Simulation summary

When ordered Cd₀.₅Hg₀.₅S₀.₅Te₀.₅ (space group No. 160) (under biaxial strain of -1.2% in the (101̄0) plane) is calculated with DFT-HSE06, the energy relative to the unstrained structure is 1.966 meV per atom and the mean biaxial stress (tension positive) is -0.871 GPa. We ran PET-OMAD-S (machine-learned potential) on rock-salt HfN (space group No. 225) (+1.8% shear, axes [001] and [110]) and found that its energy relative to the unstrained structure is 1.411 meV per atom and its shearing stress is 2.179 GPa. When ThNBr (space group No. 129) (under biaxial strain of -0.5% in the (001) plane) is calculated with DFT-r2SCAN, the energy relative to the unstrained structure is 0.460 meV per atom and the mean biaxial stress (tension positive) is -0.665 GPa. When hexagonal diamond Si (space group No. 194) (under biaxial strain of -1.5% in the (101̄0) plane) is calculated with DFT (LDA), the energy relative to the unstrained structure is 6.103 meV per atom and the mean biaxial stress (tension positive) is -3.337 GPa.